First-principles data

At the r2SCAN+U level, Ba2CeReO6 [C2/m] shows a splitting between the top valence band and the next same-spin band of 0.47 eV. According to DFT-HSE06, Hf3NiPd3As4 [Pm] has a calculated electronic band gap of 0.00 eV. At the DFT-r2SCAN level, Zr2Co2Ga [C2/c] shows a density of electronic states at ε_F of 0.55 per eV per atom. According to DFT-r2SCAN, Au4GaSnSb2 [I4/mmm] has an unscreened Drude plasma frequency ħω_p of 8.27 eV, an unscreened plasma energy (minimum over polarisation directions) of 7.84 eV, an energy of the lowest-lying plasmon of 10.15 eV, a −ε_1/ε_2 at 633 nm of 0.94, a solar absorptance of an opaque sample of 17 % and a daylight transmittance of a 10 nm film of 14 %. According to DFT-r2SCAN, Ca2RhPdP2 [Pmc21] has a CIE L* of 75, a CIELAB a* of -1, a yellowness (b*) of 3 and a C* value in CIELAB color space of 3. At the r2SCAN+rVV10 level, Cs₃LiPa₂Se₆ [C2/m] shows a minimum protactinium–selenium bond distance d_min of 2.88 Å, a minimum lithium–selenium bond distance d_min of 2.95 Å and a minimum cesium–selenium bond distance d_min of 3.55 Å. According to DFT-r2SCAN, YRhPt [Imma] has an E_form of -0.99 eV/atom. At the r2SCAN shifted to the HSE06 gap level, K₃PaO₄ [P2/c] shows a refractive index at 589 nm in a direction 10° from the a axis of 1.73, a refractive index n_b at 589 nm of 1.78 and a principal refractive index at 589 nm (axis inclined 30° to c) of 1.79. According to DFT-r2SCAN, YTi₂Ir₂ [I4/mmm] has a bulk elastic modulus of 156 GPa. At the DFT-r2SCAN level, Zr6FeNi [Amm2] (remark: metallic, and in good metals electrons carry most of the heat) shows a bulk-to-shear modulus ratio of 3.10, a longitudinal wave speed c_L of 4.57 km s⁻¹, a shear sound velocity of 2.17 km s⁻¹, a mean sound velocity v_m of 2.44 km s⁻¹, a Debye temperature of 267 K and a lower limit of lattice thermal conductivity of 0.67 W/m-K. At the DFT-r2SCAN level, ScZr3In4 [P4/mmm] shows a G of 52.7 GPa, a Young's modulus of 133 GPa, a Poisson's ratio ν of 0.26, a theoretical density of 7.34 g/cm^3, a bulk modulus −V(∂P/∂V) of 92.6 GPa and a universal anisotropy index A^U of 0.58. According to DFT-r2SCAN, LiAgZn₂F₈ [Cmmm] has a hole effective mass along [010] of 0.71 m_0 and a hole effective mass along the a axis of 20 m_0. At the r2SCAN+rVV10 level, K4CeY3S8 [R-3m] shows an E_form of -2.19 eV/atom. According to r2SCAN+rVV10, BaAg₂SnTe₃S [P1] has a valence-band separation E_v1 − E_v2 of 0.99 eV. At the DFT-r2SCAN level, Gd5Si4 [Pnma] shows a closest Si–Si contact distance of 2.45 Å and a minimum gadolinium–silicon bond distance d_min of 2.90 Å. According to r2SCAN shifted to the HSE06 gap, K₂YbP₄O₁₂ [I4̄] has a calculated absorption onset energy minus bandgap of 0.00 eV, a direct absorption onset at α = 10 μm⁻¹ of 4.65 eV, an α_direct at λ = 589 nm of 0.00 per μm and an ideal solar cell efficiency for a 0.5 μm thick absorber with direct absorption only of 11.0 %. According to r2SCAN+rVV10 shifted to the HSE06 gap, LiCa₂InCl₆ [R3] has a direct absorption onset at α = 1 μm⁻¹ of 4.32 eV, a calculated absorption onset energy minus bandgap of 0.04 eV, a direct absorption onset at α = 10 μm⁻¹ of 4.59 eV, an α_direct at λ = 589 nm of 0.00 per μm and an ideal solar cell efficiency for a 0.5 μm thick absorber with direct absorption only of 0.0 %. At the DFT-r2SCAN level, Ce₂BeSiC [P2₁/m] shows a ħω_p of 1.53 eV, an rms electron group velocity at E_F of 1.30 ×10⁵ m/s, a ρλ of 36.5 ×10⁻¹⁶ Ω m², an ω_p,min of 1.27 eV, an ω_p,max of 1.79 eV and a ρλ product along the best axis of 27.9 ×10⁻¹⁶ Ω m². According to DFT-r2SCAN, Sr₂MgCu₄Si₃ [P4̄m2] has an optical dielectric constant (real part, 633 nm) of -5.1 and an imaginary part of the dielectric function at 633 nm of 10. At the r2SCAN+rVV10 level, Rb₃Tb₂HoTe₆ [C2/m] shows a conduction-band density-of-states effective mass of 1.3 m_0, a conduction band effective density of states N_c at room temperature of 3.8e+19 per cm³, an energy distance from the lowest conduction band to the next of 0.23 eV, a hole effective mass of 0.52 m_0, a valence-band density-of-states effective mass of 1.0 m_0 and an effective valence band density of states (300 K) of 2.7e+19 per cm³. According to DFT-r2SCAN, ScMgIr₂ [P4/mmm] has an imaginary part of the interband dielectric function at 3 eV of 8.2 and an imaginary part of the interband dielectric function at 5 eV of 12. According to DFT-r2SCAN, CrFeAs [P6̄2m] has an imaginary part of the interband dielectric function at 0.5 eV of 35, an imaginary part of the interband dielectric function at 0.75 eV of 24, an imaginary part of the interband dielectric function at 1 eV of 19, an imaginary part of the interband dielectric function at 1.25 eV of 19, an imaginary part of the interband dielectric function at 1.5 eV of 21 and an imaginary part of the interband dielectric function at 2 eV of 16. At the DFT-r2SCAN level, CoPtSi₄ [P4/mmm] shows a ⟨q_Bader⟩(Co) of -1.01 e, a ⟨q_Bader⟩(Pt) of -2.00 e and a ⟨q_Bader⟩(Si) of 0.75 e. At the DFT-r2SCAN level, Ca₅Ga₄ [C2/m] shows a calculated electronic band gap of 0.00 eV.